Simulation summary

| formula | case | theory | remark | σ<sub>n</sub>(T = 300 K) for direct multiphonon capture of an electron at a defect of charge +3 [cm²] | σ<sub>n</sub>(T = 150 K) for direct multiphonon capture of an electron at a defect of charge +3 [cm²] | σ<sub>n</sub>(T = 450 K) for direct multiphonon capture of an electron at a defect of charge +3 [cm²] | electron capture coefficient C<sub>n</sub> at 300 K by direct multiphonon capture, initial charge state +3 [cm³/s] | apparent activation energy for thermally activated electron capture, from σ<sub>n</sub>(T) near 300 K, capture at charge +3 [eV] |
|---|---|---|---|---|---|---|---|---|
| c-In<sub>2</sub>O<sub>3</sub> | rhenium on the indium site, In site with O coordination number 6 and average bond distance 2.19 Å, supercell moment 1 μB for charge +3, 2 μB for charge +2 | HSE06 + one-dimensional multiphonon theory | such values missed their lab check badly, and real capture can be far faster | 3.4e-14 | 7.9e-14 | 2e-14 | 8.6e-07 | -0.03 |